Computed values

ωB97M-V//r2SCAN+rVV10 predicts that clean p(2×2) Si(100) with tilted (buckled) surface dimers and adsorbed HfCl4 (coverage 0.85 per nm², reacted: split into HfCl2 (on Si) and 2 × Cl (on Si), 2 Hf-Cl bonds opened) (remark: the same calculation in r2SCAN+rVV10 missed its lab check; other products may be lower) has a reactive adsorption energy from the gas (negative if exothermic) of -2.56 eV.